Computed values

We ran r2SCAN on r2SCAN+rVV10 geometries on a surface O atom (bonded to H and 3 Mg, and to Al of the adsorbate; 0.2 Å above the adsorbate-free surface's top heavy atom; one of 3 alike) beside intact adsorbed AlCl3 on hydroxylated (111)-oriented MgO slab with 13.1 bridged OH groups per nm² (adsorbate coverage of 1.09 per nm²) and found that its Bader charge of O (ground state) is -1.53 e and its Bader charge of O (with the core hole, counting its charge) is -0.94 e.
We ran r2SCAN ΔSCF on an O atom (of a hydroxyl; neighbours Ga at 1.85 Å (which has 4 O), Zn at 2.03 Å (4 O), Zn at 2.47 Å (3 O); H at 0.977 Å; 0.98 Å from the defect) at interstitial H (charge -1; as a hydroxyl; nearest metals Ga at 2.5 Å, Ga at 2.5 Å, Zn at 2.5 Å, Zn at 2.6 Å and Zn at 2.8 Å) in amorphous Ga-Zn oxide (Ga:Zn = 1:1) (remark: a learned potential made the glass; metals trap two of the electrons, and in HSE06 such forms are almost never as stable as charge +1; without the cell's charged background, about 0.2 eV higher per unit of positive charge) and found that its core-level O 1s binding-energy shift (relative to its element's mean in the defect-free film) is 0.88 eV.
We ran DFT-HSE06 on the O2 interstitial in melt-quenched amorphous InGaZnO4 (quench rate: 3 K/ps) (void-adjacent site where it sits as triplet O2 in charge state 0, neither O bonded to a metal, EF at the CBM, relative to O2 gas) (remark: a learned potential made the glass; not checked against measurements, and a related check on crystals missed; without dispersion; one site in one model) and found that its formation energy (charge 0) is 1.22 eV, its formation energy (charge -1) is 0.82 eV and its formation energy (charge -2) is 0.08 eV.
When the reaction O-H* + HfCl4 → O-HfCl3* + HCl on Cu2O(100) with 5.6 bridging OH/nm² (model of native copper oxide) (1.43 nm² periodic slab model) is calculated with r2SCAN+rVV10, the Bader charge of the reacting O atom at the transition state is -1.22 e, the Bader charge of the reacting H atom at the transition state is 0.40 e, the Bader charge of the reacting Hf atom at the transition state is 2.52 e and the Bader charge of the reacting Cl atom at the transition state is -0.40 e.
When a single gas-phase pair of neutral Ge and Rb atoms (lowest state found, referenced to the free atoms) is calculated with scalar-relativistic Hartree-Fock (remark: not checked against measurements), the interaction energy (0.3 Å apart) is 7685.8 eV, the interaction energy (0.35 Å apart) is 5158.3 eV, the interaction energy (0.4 Å apart) is 3614.9 eV, the interaction energy (0.45 Å apart) is 2575.5 eV, the interaction energy (0.5 Å apart) is 1888.4 eV and the interaction energy (0.6 Å apart) is 1077.2 eV.
When an arsenic substitutional on oxygen (AsO) in low quartz (silicon dioxide) (total magnetization (μB): 0 for q = +1, 1 for q = 0) is calculated with DFT-HSE06 (remark: the spin is unsure; a lower state was found; such values missed their lab check), the emission width at 0 K (electron capture at charge +1) is 0.59 eV and the emission width at 0 K (hole capture at charge 0) is 0.53 eV.
When O-site vacancy in 1:5 In:Ga amorphous oxide (cation atomic ratio) (model 7 (180 atoms/cell)) is calculated with DD-PBE0 (remark: a learned potential made the glass; not checked against measurements), the transition level below conduction band (+2/0, between each charge's most stable site) is 0.47 eV.
We ran DFT-PBEsol on the Pt-rich antiphase boundary on (1 1 1) with displacement vector 1/2[1 0 0] in fluorite PtAl2 (remark: not checked against measurements) and found that its antiphase boundary energy (at the chemical potential of elemental Al) is 0.437 J/m².
We ran rev-vdW-DF2//r2SCAN+rVV10 on the reaction SnH4(g) → SnH3* + H* (dissociative adsorption; SnH3 goes to the Ge atom and H to the Si atom) at neighbouring atoms of two dimers in one row (bare Si and bare Ge) on clean silicon (001) surface with a 2×1 reconstruction (2.36 nm² simulation cell) (remark: not checked against measurements) and found that its adsorption energy before reaction (negative if bound) is -0.58 eV and its reaction energy (from the separated reactants to the product) is -1.93 eV.
When a magnesium substitutional on hafnium (MgHf) in HfZrO4 (hafnium zirconate) in P-1 (alloy with an ordered atomic arrangement) is calculated with r2SCAN with HSE06 band edges (remark: a further charge may be stable), the highest stable charge is 0.00 e and the lowest stable charge is -2 e.
When a vacancy (VSi) in Si (elemental silicon) (charge -1, spin 1/2, about C2v symmetry, nucleus: Si with 3 Si at 2.35 to 2.40 Å, with the most spin, mean of 2 alike) is calculated with DD-PBE0 on HSE06 geometries (remark: not the lowest state that a search found; the ground state is unsure; the isotropic part lacks core polarization), the isotropic ²⁹Si hyperfine coupling a is -337 MHz and the axial ²⁹Si hyperfine coupling b (A∥ = a + 2b) is -22.7 MHz.
We ran rev-vdW-DF2 on r2SCAN+rVV10 geometries on one Ne atom in Si44N62H26 model of a-SiN:H with 20% hydrogen content (remark: not checked against measurements; the glass is a bond-switching model; in some cells the barrier is only a lower bound for its path, or the top is approximate, as no saddle converged) and found that its barrier to permeation (highest point of the easiest path through the glass, relative to the free gas, median over 5 cells) is 1.28 eV and its barrier to diffusion (highest point of the easiest path through the glass, relative to the lowest site, median over 5 cells) is 1.16 eV.
We ran BEEF-vdW on rescaled rev-vdW-DF2 geometries on outward diffusion of N at the Si-terminated MnP-type RhSi(011) surface (axes b < a < c, 1.3 N atoms/nm², from its most stable site 2.15 to 4.3 Å deep to that up to 2.15 Å deep) (remark: not checked against measurements; a whole plane shifted sideways, so it may depend on the slab's size) and found that its overall barrier (without zero-point energy) is 1.02 eV.
We ran dielectric-dependent r2SCAN hybrid on r2SCAN geometries on C_Ga at the As core of the 90° Shockley partial dislocation in GaAs (gallium(III) arsenide) in F-43m (Burgers vector 1/6⟨112⟩, line along ⟨110⟩, glide plane (111), core structure: glide set, with the double-period reconstruction, one defect per 16.0 Å of line) (remark: the same calculation in r2SCAN missed its lab check in Si; the core shifts or is rebuilt, so it depends on the defects' spacing; includes the potential of a charged line, which depends on the cell) and found that its binding energy to the dislocation (positive if they attract, Fermi level at mid-gap, charge -1 at the core and +1 in the bulk) is 0.85 eV.
We ran harmonic transition-state theory on rev-vdW-DF2 on the dissociation of adsorbed MoOF into adsorbed MoF and O on C-precovered Mo(110) (8.9 C atoms per nm²) (periodic surface cell of 1.12 square nanometres) (remark: this method missed its lab check on clean surfaces' barriers; the surface itself rearranges; the layer rearranges into a higher form than its reference, and a lower one may exist; the layer has a lower arrangement that the search missed; may include a further rebuilding of the surface) and found that its log10 of the backward rate constant in s⁻¹ (300 °C, per site at unit coverages) is 2.8.
We ran DFT-r2SCAN on an O atom (bonded to 3 In and 1 Zn; 3.89 Å from the defect) at an O vacancy holding one H (charge +1; as H on metal; the missing O was bonded to 2 In and 2 Zn; nearest metals Zn at 1.8 Å, In at 2.2 Å, In at 2.4 Å, Zn at 2.6 Å and Zn at 3.0 Å) in non-crystalline In-Zn oxide of metal composition In:Zn = 1:3 (remark: such values missed their lab check; a learned potential made the glass; the sign means little, as η is near 1) and found that its quadrupole coupling C_Q of ¹⁷O is 1.78 MHz and its field-gradient asymmetry η is 0.98.
When CoPdP in P4/nmm (r2SCAN structure) is calculated with PBEsol + Boltzmann transport with a constant mean free path (remark: not checked against measurements), the transverse orbital magnetoresistance Δρ/ρ (averaged over three axes, with field times mean free path at 100 T nm) is 2.5 %, the transverse orbital magnetoresistance Δρ/ρ (averaged over three axes, with field times mean free path at 1000 T nm) is 75 %, the longitudinal orbital magnetoresistance Δρ/ρ (averaged over three axes, with field times mean free path at 100 T nm) is 2.0 % and the longitudinal orbital magnetoresistance Δρ/ρ (averaged over three axes, with field times mean free path at 1000 T nm) is 48 %.
We ran rev-vdW-DF2 on Rh(acac)(cod) adsorbed on Rh(111) precovered with 3.8 NH per nm² (1.57 nm² cell, acac: acetylacetonate, cod: 1,5-cyclooctadiene) and found that its shortest bond from adsorbate Rh to surface Rh is 3.05 Å, its shortest bond from adsorbate C to surface Rh is 2.14 Å, its shortest bond from adsorbate O to surface Rh is 2.10 Å, its longest C-C bond length within the adsorbate is 1.54 Å, its Rh-O bond length within the adsorbate is 2.10 Å and its longest C-O bond length within the adsorbate is 1.39 Å.
We ran scalar-relativistic MP2 on a single gas-phase pair of neutral As and Tc atoms (lowest state found, referenced to the free atoms) (remark: not checked against measurements) and found that its interaction energy (0.45 Å apart) is 3001.3 eV, its interaction energy (0.5 Å apart) is 2174.0 eV, its interaction energy (0.6 Å apart) is 1143.2 eV, its interaction energy (0.7 Å apart) is 652.3 eV, its interaction energy (0.8 Å apart) is 397.6 eV and its interaction energy (0.9 Å apart) is 251.0 eV.
When wurtzite-structure GaN with 8.33% of its cation sites occupied by B ((0001) film, equibiaxial strain -1%, one SQS realization, cell contents Ga44B4N48) is calculated with DFT-PBEsol (remark: not checked against measurements), the electromechanical coupling kt² is 0.5 %.
We ran DFT-r2SCAN on La on Zr's site in ZrO2 in Pca21 and found that its Bader charge of the La atom (defect charge +1) is 2.17 e and its Bader charge of the La atom (defect charge -1) is 2.14 e.
We ran LAK on r2SCAN geometries on a Zn atom (bonded to 4 O at 1.86 to 2.15 Å) in amorphous oxide with a metal composition of In:Ga:Zn = 1:3:6 (pristine, quenched model 1) (remark: such values missed their lab check; a learned potential made the glass) and found that its quadrupole coupling C_Q of ⁶⁷Zn is -27.8 MHz.
When a CuInP2S6-type monolayer of CuInP2Se6 in its polar form (the polar form is taken with its dipole pointing up, in an applied vertical field D/ε0, positive upward, atoms held fixed) is calculated with DFT-PBEsol (remark: not checked against measurements), the out-of-plane electronic polarizability per area over ε0 (slope of the potential step against the field) is 5.56 Å.
We ran PBE0-D3(BJ)//ωB97X-D3(BJ) on the gas-phase dissociative electron attachment e⁻ + C2F5Cl → CF3CFCl⁻ + F (parent molecule: chloropentafluoroethane) (remark: not checked against measurements) and found that its thermochemical threshold energy at 0 K is 2.95 eV.
We ran r2SCAN-D4//ωB97X-D3(BJ) on gas-phase negative ion formation via e⁻ + FeOCl → FeCl + O⁻ (remark: not checked against measurements; a ground state's spin is unsure) and found that its thermochemical threshold energy at 0 K is 3.59 eV.
We ran transition-state theory on r2SCAN+rVV10 on the reaction Ru(cymene)(chd) → Ru(cymene)* + chd* (Ru(cymene)(chd) = (1,3-cyclohexadiene)(p-cymene)ruthenium) at a full inhibitor layer of aniline (bound by aniline → C6H6N* + ½ H2; 1.9 per nm²) on bare Ru(0001) (1.57 nm² cell, gas at 10 Pa) (remark: not checked against measurements; a spectator ligand has slipped on or left its metal; from a constrained structure, not a true saddle; with estimated vibrations) and found that its log10 of the prefactor of the reaction from the adsorbed state in s⁻¹ (250 °C) is 12.3 and its log10 of the rate constant of the reaction from the adsorbed state in s⁻¹ (250 °C) is -8.2.
We ran r2SCAN-D4//ωB97X-D3(BJ) on the gas-phase dissociative ionization e⁻ + ZrCl2(OMe)2 → ZrCl(OMe)2⁺ + Cl + 2 e⁻ (remark: not checked against measurements) and found that its thermochemical threshold energy at 0 K is 11.54 eV.
When gaseous MoCl4(NEtMe)⁺ (singlet, cation of: tetrachloro(ethylmethylamido)molybdenum) is calculated with ωB97X-D3(BJ) (remark: the ion is at best metastable), the zero-point energy is 3.197 eV.
When Zn-Hf co-doped wurtzite AlN with 25% Zn and 25% Hf on the cation sites (stress-free, Al24Zn12Hf12N48 SQS supercell, one configuration) is calculated with HSE06 on r2SCAN+rVV10 geometries (remark: this method missed its lab check), the calculated band gap (counting any defect levels) is 2.93 eV.
We ran DFT-PBEsol on oxygen atoms inserted at random interstitial positions in RuAl (ruthenium monoaluminide) in Pm-3m (2.8 defects per 100 lattice sites) and found that its shortest distance from O to the nearest O is 2.73 Å, its shortest distance from O to the nearest Al is 1.79 Å, its shortest distance from O to the nearest Ru is 2.12 Å, its shortest distance from Al to the nearest Al is 2.50 Å, its shortest distance from Al to the nearest Ru is 2.43 Å and its shortest distance from Ru to the nearest Ru is 2.70 Å.
When methoxo(methyl)bis(methylcyclopentadienyl)hafnium adsorbed on a full inhibitor layer of butanethiol (bound by BuSH + OH* → C4H9S* + H2O; 3.3 per nm²), less one molecule per cell, on amorphous HfO2 film surface with an areal OH density of 6.7/nm² (1.19 nm² periodic slab model) is calculated with r2SCAN+rVV10 (remark: not checked against measurements; one patch of a glass that a learned potential made), the molecular adsorption energy (negative if bound) is -0.91 eV.
We ran r2SCAN-D4//ωB97X-D3(BJ) on gaseous Ru(Me-amd)(CO) (name: carbonyl(N,N'-dimethylacetamidinato)ruthenium) (remark: not checked against measurements) and found that its vertical ionization energy is 6.61 eV, its adiabatic ionization energy is 6.41 eV, its vertical electron affinity is 0.84 eV, its adiabatic electron affinity is 1.12 eV and its anion vertical detachment energy is 1.49 eV.